First-principles data

tetragonal ordered MnAl0.5Ga0.5 (P4/mmm) was studied in SevenNet-0 (machine-learned potential), where its elastic constant C44 equals 75.50 GPa, its Poisson's ratio (Hill average) equals 0.319, its longitudinal speed of sound in a polycrystal equals 5.072 km/s, its transverse speed of sound in a polycrystal equals 2.613 km/s and its elastic Debye temperature equals 368.3 K.

tetragonal AuZn8 (I4/mmm) was studied in PET-MAD-S 1.6 (machine-learned potential), where its elastic constant C44 equals 8.03 GPa, its Poisson's ratio (Hill average) equals 0.425, its longitudinal speed of sound in a polycrystal equals 3.365 km/s, its transverse speed of sound in a polycrystal equals 1.218 km/s and its elastic Debye temperature equals 168.7 K.

CsKZn2Sb2 (P-3m1) was studied in PET-OMat-S (machine-learned potential), where its elastic constant C44 equals 9.99 GPa, its Poisson's ratio (Hill average) equals 0.200, its longitudinal speed of sound in a polycrystal equals 3.246 km/s, its transverse speed of sound in a polycrystal equals 1.989 km/s and its elastic Debye temperature equals 199.8 K.

tetragonal AgIn2Sb (P4/mmm) was studied in PET-OMat-S (machine-learned potential) (remark: doubtful: it relaxed to a cell whose proportions differ from the given one's by over 8%), where its elastic constant C44 equals 2.85 GPa, its Poisson's ratio (Hill average) equals 0.460, its longitudinal speed of sound in a polycrystal equals 2.717 km/s, its transverse speed of sound in a polycrystal equals 0.740 km/s and its elastic Debye temperature equals 86.04 K.

Within MACE-MPA-0 (machine-learned potential), hexagonal BaPt2Si (P63/mmc) is found to have an elastic constant C44 of 25.06 GPa, a Poisson's ratio (Hill average) of 0.336, a longitudinal speed of sound in a polycrystal of 3.413 km/s, a transverse speed of sound in a polycrystal of 1.697 km/s and an elastic Debye temperature of 199.5 K.

Within SevenNet-l3i5 (machine-learned potential), rhombohedral As3Be4Na (R-3m) is found to have an elastic constant C44 of 12.75 GPa, a Poisson's ratio (Hill average) of 0.353, a longitudinal speed of sound in a polycrystal of 5.036 km/s, a transverse speed of sound in a polycrystal of 2.400 km/s and an elastic Debye temperature of 316.9 K.

trigonal Fe6Ni2Pt (P-3m1) was studied in EAM (force field), where its elastic constant C44 equals 37.53 GPa, its Poisson's ratio (Hill average) equals 0.374, its longitudinal speed of sound in a polycrystal equals 4.363 km/s, its transverse speed of sound in a polycrystal equals 1.955 km/s and its elastic Debye temperature equals 288.7 K.

Within PET-OMAD-S (machine-learned potential), hexagonal Mg3N2 (P63/mmc) is found to have an elastic constant C44 of 82.95 GPa, a Poisson's ratio (Hill average) of 0.231, a longitudinal speed of sound in a polycrystal of 8.869 km/s, a transverse speed of sound in a polycrystal of 5.245 km/s and an elastic Debye temperature of 743.5 K.

tetragonal AgCrRh2 (P4/mmm) was studied in PET-OMat-S (machine-learned potential), where its elastic constant C44 equals 78.63 GPa, its Poisson's ratio (Hill average) equals 0.317, its longitudinal speed of sound in a polycrystal equals 4.967 km/s, its transverse speed of sound in a polycrystal equals 2.569 km/s and its elastic Debye temperature equals 352.2 K.

tetragonal AlInS4Sr (P4/nbm) was studied in PET-OMat-S (machine-learned potential), where its elastic constant C44 equals 13.01 GPa, its Poisson's ratio (Hill average) equals 0.274, its longitudinal speed of sound in a polycrystal equals 4.080 km/s, its transverse speed of sound in a polycrystal equals 2.275 km/s and its elastic Debye temperature equals 254.2 K.

Within PET-MAD-S 1.6 (machine-learned potential), hexagonal CuTe2Ti6 (P-62m) is found to have an elastic constant C44 of 68.36 GPa, a Poisson's ratio (Hill average) of 0.286, a longitudinal speed of sound in a polycrystal of 5.668 km/s, a transverse speed of sound in a polycrystal of 3.101 km/s and an elastic Debye temperature of 395.5 K.

Within SevenNet-l3i5 (machine-learned potential), Nb3Si5C8 (P3m1) is found to have an elastic constant C44 of 48.70 GPa, a Poisson's ratio (Hill average) of 0.326, a longitudinal speed of sound in a polycrystal of 8.106 km/s, a transverse speed of sound in a polycrystal of 4.122 km/s and an elastic Debye temperature of 603.1 K.

Within MACE-MPA-0 (machine-learned potential), BaCa3Rh6Cu2 (R3m) is found to have an elastic constant C44 of 32.57 GPa, a Poisson's ratio (Hill average) of 0.324, a longitudinal speed of sound in a polycrystal of 4.413 km/s, a transverse speed of sound in a polycrystal of 2.251 km/s and an elastic Debye temperature of 283.1 K.

Within PET-MAD-S 1.6 (machine-learned potential), Hg3Mg5S7Se (P3m1) is found to have an elastic constant C44 of 15.80 GPa, a Poisson's ratio (Hill average) of 0.359, a longitudinal speed of sound in a polycrystal of 4.222 km/s, a transverse speed of sound in a polycrystal of 1.979 km/s and an elastic Debye temperature of 228.6 K.

Within PET-OMAD-S (machine-learned potential), rhombohedral AsGa3InSb3 (R3m) is found to have an elastic constant C44 of 22.50 GPa, a Poisson's ratio (Hill average) of 0.276, a Vickers hardness (empirical estimate) of 3.912 GPa, a longitudinal speed of sound in a polycrystal of 3.876 km/s, a transverse speed of sound in a polycrystal of 2.155 km/s and an elastic Debye temperature of 234.1 K.

tetragonal Nb8Ru (I4/mmm) was studied in PET-MAD-S 1.6 (machine-learned potential), where its elastic constant C44 equals 32.49 GPa, its Poisson's ratio (Hill average) equals 0.359, its longitudinal speed of sound in a polycrystal equals 4.541 km/s, its transverse speed of sound in a polycrystal equals 2.131 km/s and its elastic Debye temperature equals 274.6 K.

rhombohedral C5TiV4 (R-3m) was studied in PET-OMat-S (machine-learned potential), where its elastic constant C44 equals 216.1 GPa, its Poisson's ratio (Hill average) equals 0.217, its longitudinal speed of sound in a polycrystal equals 9.953 km/s, its transverse speed of sound in a polycrystal equals 5.983 km/s and its elastic Debye temperature equals 939.9 K.

MgZrRhIn (F-43m) was studied in DFT (LDA), where its elastic constant C44 equals 93.92 GPa, its Poisson's ratio (Hill average) equals 0.329, its longitudinal speed of sound in a polycrystal equals 5.128 km/s, its transverse speed of sound in a polycrystal equals 2.591 km/s and its elastic Debye temperature equals 334.8 K.

Within DFT-PBEsol, tetragonal MnScSi (P4/nmm) is found to have an elastic constant C44 of 68.33 GPa and a Poisson's ratio (Hill average) of 0.283.

Within DFT (LDA), cubic IrMoNb2 (Fm-3m) is found to have an elastic constant C44 of 102.4 GPa, a Poisson's ratio (Hill average) of 0.334, a longitudinal speed of sound in a polycrystal of 5.648 km/s, a transverse speed of sound in a polycrystal of 2.821 km/s and an elastic Debye temperature of 376.8 K.

Within MACE-MPA-0 (machine-learned potential), Cd2Sn3S3Se2 (R-3m) is found to have an elastic constant C44 of 23.76 GPa, a Poisson's ratio (Hill average) of 0.355, a longitudinal speed of sound in a polycrystal of 3.821 km/s, a transverse speed of sound in a polycrystal of 1.810 km/s and an elastic Debye temperature of 208.8 K.

trigonal Co3Cu4Hf3 (P3m1) was studied in PET-OMat-S (machine-learned potential), where its elastic constant C44 equals 31.85 GPa, its Poisson's ratio (Hill average) equals 0.397, its longitudinal speed of sound in a polycrystal equals 3.678 km/s, its transverse speed of sound in a polycrystal equals 1.523 km/s and its elastic Debye temperature equals 208.5 K.

ErPdAs2 (P4/nmm) (on the lattice of UPdAs2) was studied in PET-OMat-S (machine-learned potential), where its elastic constant C44 equals 51.14 GPa, its Poisson's ratio (Hill average) equals 0.313, its longitudinal speed of sound in a polycrystal equals 4.131 km/s, its transverse speed of sound in a polycrystal equals 2.155 km/s and its elastic Debye temperature equals 269.2 K.

Within PET-OMat-S (machine-learned potential), rhombohedral Co3CuNb2 (R-3m) is found to have an elastic constant C44 of 77.69 GPa, a Poisson's ratio (Hill average) of 0.293, a longitudinal speed of sound in a polycrystal of 5.847 km/s, a transverse speed of sound in a polycrystal of 3.164 km/s and an elastic Debye temperature of 447.0 K.

trigonal Mg2O8Sb2Sr (P-3) was studied in MACE-MPA-0 (machine-learned potential), where its elastic constant C44 equals 14.55 GPa, its Poisson's ratio (Hill average) equals 0.356, its longitudinal speed of sound in a polycrystal equals 4.930 km/s, its transverse speed of sound in a polycrystal equals 2.328 km/s and its elastic Debye temperature equals 297.9 K.

rhombohedral Ni2RhRu2Ti5 (R-3m) was studied in SevenNet-l3i5 (machine-learned potential), where its elastic constant C44 equals 28.75 GPa, its Poisson's ratio (Hill average) equals 0.406, its longitudinal speed of sound in a polycrystal equals 5.620 km/s, its transverse speed of sound in a polycrystal equals 2.241 km/s and its elastic Debye temperature equals 309.8 K.

tetragonal Mo5Nb4Ti (P4/mmm) was studied in PET-OMat-S (machine-learned potential), where its elastic constant C44 equals 13.30 GPa, its Poisson's ratio (Hill average) equals 0.423, its longitudinal speed of sound in a polycrystal equals 5.202 km/s, its transverse speed of sound in a polycrystal equals 1.900 km/s and its elastic Debye temperature equals 251.2 K.

IrCu5Al (R3m) was studied in PET-OMAD-S (machine-learned potential), where its elastic constant C44 equals 55.73 GPa, its Poisson's ratio (Hill average) equals 0.327, its longitudinal speed of sound in a polycrystal equals 4.940 km/s, its transverse speed of sound in a polycrystal equals 2.503 km/s and its elastic Debye temperature equals 361.2 K.

Within MACE-MPA-0 (machine-learned potential), LuTi3N4 (P63/mmc) is found to have an elastic constant C44 of 169.7 GPa, a Poisson's ratio (Hill average) of 0.232, a longitudinal speed of sound in a polycrystal of 7.924 km/s, a transverse speed of sound in a polycrystal of 4.683 km/s and an elastic Debye temperature of 708.6 K.

tetragonal C2MnSc (P4/nmm) was studied in DFT-HSE06 (remark: doubtful), where its elastic constant C44 equals 3.52 GPa, its Poisson's ratio (Hill average) equals 0.349, its longitudinal speed of sound in a polycrystal equals 5.948 km/s, its transverse speed of sound in a polycrystal equals 2.867 km/s and its elastic Debye temperature equals 427.8 K.

hexagonal GeNb3O6 (P6322) was studied in MACE-MPA-0 (machine-learned potential), where its elastic constant C44 equals 6.81 GPa and its Poisson's ratio (Hill average) equals 0.401.

VCuAl (P4/nmm) was studied in PET-OMAD-S (machine-learned potential), where its elastic constant C44 equals 85.45 GPa and its Poisson's ratio (Hill average) equals 0.321.